Calculated properties

[Ta(O₂)(OH)₄(H₂O)]⁻ anion in water, pentagonal bipyramidal, singlet, ligand bound by 2 O; ligand, in any protonation state: peroxide; B3LYP-D4/C-PCM with 12 explicit outer waters; mean bond length from Ta to the ligand's O: 2.005 Å; mean bond length from Ta to hydroxide: 2.027 Å; mean bond length from Ta to water: 2.252 Å; number of hydrogen bonds donated to the outer waters: 5; number of hydrogen bonds accepted from the outer waters: 7
the gas-phase dissociative electron attachment e⁻ + SiH2Br2 → SiH2Br + Br⁻; CCSD(T)//ωB97X-D3(BJ) (remark: not checked against measurements); thermochemical threshold energy at 0 K: 0.64 eV
o-Hf₀.₅Zr₀.₅O₂ (Pca2₁, polar), (111) film, equibiaxial strain -3%, one SQS realization, cell contents Hf₁₆Zr₁₆O₆₄; PBEsol (remark: not checked against measurements); mean static permittivity (at fixed strain): 22.8; static permittivity normal to the film (at fixed strain): 24.7; mean optical permittivity: 5.35; static permittivity along the long axis a (at fixed strain): 19.7; static permittivity along b (at fixed strain): 24.3; static permittivity along the polar axis c (at fixed strain): 24.4
monoclinic Ga₂O₃, Cr_Ga center, Wyckoff position 4i, 6-fold coordinated by O, average bond length 2.00 Å; DD-RSH-CAM (remark: this method missed its lab check); lowest stable charge: 0.00 e
gaseous Ge(OMe), name: methoxogermanium; ωB97M-V//ωB97X-D3(BJ); Ge 4p share of the orbital emptied by vertical ionization: 92 %; root-mean-square radius of the orbital emptied by vertical ionization: 1.7 Å
gas-phase dissociative electron attachment e⁻ + SiH2(OSiMe3) → SiH2⁻ + OSiMe3; r2SCAN-D4//ωB97X-D3(BJ) (remark: not checked against measurements); thermochemical threshold energy at 0 K: 3.26 eV
dissociation of adsorbed cyclo[C(CH₂CH₃)CH₂CH₂CH₂CH₂] into cyclo[C(CH₂CH₃)CH₂CH₂CH₂CH]* and H* on Ru(0001); r2SCAN+rVV10//rev-vdW-DF2 (remark: not checked against measurements); reaction energy (each species adsorbed separately): -0.90 eV
CuAu-ordered Ga₀.₅Al₀.₅As, Hf_Ga center, alloy with an ordered atomic arrangement; DD-RSH-CAM (remark: this method missed its lab check on levels); zero phonon line (hole capture at charge 0): 1.51 eV; relaxation energy (hole capture at charge 0): 0.10 eV; emission peak if radiative (hole capture at charge 0): 1.41 eV; emission width at 300 K (hole capture at charge 0): 0.17 eV
one Sn adatom on free-standing monolayer h-BN with a four-atom hole (one N and its three neighbours) whose 6 rim atoms each carry one H, transition-state structure for through-plane migration across the sheet; r2SCAN+rVV10; deformation energy of the sheet: 0.99 eV
amorphous In-Zn oxide (In:Zn = 2:1), In atom (bonded to 5 O at 2.08 to 2.21 Å), defect-free, quenched sample 1; r2SCAN (remark: such values missed their lab check, which had only other elements; a learned potential made the glass); quadrupole coupling C_Q of ¹¹⁵In: 279 MHz; field-gradient asymmetry η: 0.83
dissociation of adsorbed MoO₂F into adsorbed MoOF and O on Mo(111); r2SCAN+rVV10//rev-vdW-DF2 (remark: the same calculation in rev-vdW-DF2 missed its lab check); activation barrier from the adsorbed reactant: 1.16 eV
TiP₂ (Pnma, no. 62), structure optimized with r2SCAN, axes chosen so that c > a > b; HSE06; ballistic conductance per area (across the (111) plane): 0.189 ×10¹⁵ S/m²